Calculated properties

Calculations on LuGaPAs (Pmm2) (+1.6% biaxial strain in the (010) plane) with DFT-PBEsol (remark: doubtful: the gap is so narrow that the bands may be crossed or inverted) yield a theoretical band gap E_g of 0.14 eV.

Calculations on α-beryllium iodide (uniaxial [001] strain of +0.8%) with vdW-DF-cx yield a theoretical band gap E_g of 3.81 eV.